DFT results

With HSE, we obtain for a Bi₂Se₂Te(010) slab (Immm, no. 71) (film 8.7 angstroms in thickness) an ionization potential of 5.65 eV.
Calculations on a magnesium hafnate(101̄1) slab (R3̄, no. 148) (film 4.4 angstroms in thickness) with DFT-LDA (remark: doubtful: it includes the strain energy of another functional's geometry) yield a surface energy of 1.06 J/m2.
With DFT-LDA, we obtain for a CeAgPb(101̄0) slab (P6₃mc, no. 186) (film 4.2 angstroms in thickness) a density of states within about 0.2 eV of the Fermi level of 4.407 states/eV per atom, a spin polarisation near the Fermi level of 71.58 % and a largest spin moment on one atom of 0.879 μB.
Calculations on a Ni(Al) center in RuPdGaAl (F4̄3m, no. 216) (Ni doping level: 25%) with HSE yield a density of states within about 0.4 eV of the Fermi level of 0.390 states/eV per atom.
Calculations on a PtCu₄(110) slab (I4/mmm, no. 139) (film 5.8 angstroms in thickness) with SevenNet-l3i5 (machine-learned potential) yield a surface energy of 1.62 J/m2.
With r2SCAN-L, we obtain for a barium magnesium fluoride(010) slab (Cmcm, no. 63) (film 21.6 angstroms in thickness) an ionization potential of 8.13 eV.
With r²SCAN, we obtain for AgSn₂Bi (Cmcm, no. 63) a theoretical band gap of 0.00 eV.
With r²SCAN, we obtain for a Wᵢ⁰ center in YWN₃ (Cmcm, no. 63) (30-site supercell) a theoretical widest gap near the Fermi level of 0.684 eV and a theoretical gap between filled and empty levels of 0.511 eV.
Calculations on ordered Hf₀.₂Zr₀.₂Ti₀.₆N (R3m, no. 160) with r²SCAN yield a density of states within about 0.4 eV of the Fermi level of 0.378 states/eV per atom.
With GGA-PBEsol, we obtain for a neutral Ti vacancy in Ti6PdSn (Pm-3) (32-atom cell, from the pure elements) a formation energy of 2.40 eV.
With HSE, we obtain for a Se(B) center in Rh₂NiInB (P2/m, no. 10) (1 of 6 replaced) (remark: doubtful: it includes the strain energy of another functional's geometry) a substitution energy of 2.76 eV.
Calculations on Ti₂W₁₀Al₃Cu (Fmm2, no. 42) with SevenNet-0 (machine-learned potential) yield an energy of mixing from TiW5Al2 and TiW5Cu2 in the P-4m2 structure of -29.52 meV/atom.
Calculations on a neutral V-on-Al antisite in VMoMnFeAl (R3m) (35-atom cell) with DFT-LDA yield a density of states within about 0.4 eV of the Fermi level of 0.758 states/eV per atom.
Calculations on an YbCd₂(101̄0) slab (P6₃/mmc, no. 194) (film 10.2 angstroms in thickness) with r²SCAN yield a surface energy of 0.83 J/m2.
With r²SCAN, we obtain for a Hf(Mo) center in V₂MoCr (Fm3̄m, no. 225) (1 of 8 replaced) a density of states within about 0.4 eV of the Fermi level of 1.051 states/eV per atom.
Calculations on a LaYCu₂(110) slab (Fm3̄m, no. 225) (film 9.9 angstroms in thickness) with HSE yield a theoretical band gap of 0.00 eV.
With DFT-LDA, we obtain for a Bi(Te) center in Cs₂TeI₄ (I4/mmm, no. 139) (1 of 4 replaced) a net spin moment of the cell of 0.999 μB and a largest spin moment on one atom of 0.379 μB.
Calculations on a MnFe₂Ni₃(101) slab (P4/nmm, no. 129) (film 9.9 angstroms in thickness) with HISS (remark: doubtful) yield a work function of 3.97 eV.
With GGA-PBEsol, we obtain for the (001) surface of GdVO4 (I41/a) (8.5 Å film) a mean distance to the nearest neighbour of 1.815 Å, a distance between the film's outermost nuclei of 7.396 Å and a shortest distance between two atoms of 1.689 Å.
Calculations on a sheet of IrSnS₄ (C2/m, no. 12) (1-layer slab) with r2SCAN+SOC (remark: doubtful: it includes the strain energy of another functional's geometry) yield a formation energy of -0.42 eV/atom.
Calculations on the (100) surface of Nb8Co (I4/mmm) (9.6 Å film) with HSE yield a magnetic moment of 0.25 μB/atom.
With HSE, we obtain for Sn2PN3 (P21) (remark: doubtful: it includes the strain energy of another functional's geometry) an energy of mixing from SnN2 and SnP2 in the Pa-3 structure of 164.2 meV/atom.
With HSEsol, we obtain for a TiTa₂NbC₄(110) slab (P4mm, no. 99) (film 11.0 angstroms in thickness) (remark: doubtful: it includes the strain energy of another functional's geometry) a surface energy of 1.95 J/m2.
With r2SCAN+rVV10, we obtain for a Ti(Mn)⁰ center in TiMnRuSi (F4̄3m, no. 216) (32-atom simulation cell, with respect to the elemental phases) a formation energy of 0.30 eV.
With WC, we obtain for epsilon-Fe₅Al₈ (remark: doubtful: it includes the strain energy of another functional's geometry) a formation energy of -0.29 eV/atom.
Calculations on a Ge(B) center (site 2 of 2) in NiB₄O₇ (Cmcm, no. 63) (Ge doping level: 6.25%) with r²SCAN yield a net spin moment of the cell of 7 μB and a largest spin moment on one atom of 1.576 μB.
With HSE, we obtain for a HfTaGe(001) slab (I4/mmm, no. 139) (film 14.6 angstroms in thickness) (remark: doubtful: it includes the strain energy of another functional's geometry) a surface energy of 1.94 J/m2.
With r²SCAN, we obtain for SrAsO₃ (C2/m, no. 12) (remark: doubtful) an electron effective mass of 0.27 m_e.
Calculations on an Au(Ni)⁰ center in ScNi₄Au (F4̄3m, no. 216) (24-site supercell) with r²SCAN yield a mean outward shift of the defect site's first shell of neighbours of 0.081 Å and a largest shift of a host atom of 0.093 Å.
Calculations on a sheet of MnTe2 (P-3m1) (1 layer) with HSE (remark: doubtful: it includes the strain energy of another functional's geometry) yield a formation energy of -0.29 eV/atom.
With SevenNet-0 (machine-learned potential), we obtain for La3Pd2NiSn3 (P-62m) a formation energy of -0.89 eV/atom.
With HSE, we obtain for Co₃Pt₄Ni₂ (C2/m, no. 12) (remark: doubtful: it includes the strain energy of another functional's geometry) a formation energy of -0.37 eV/atom.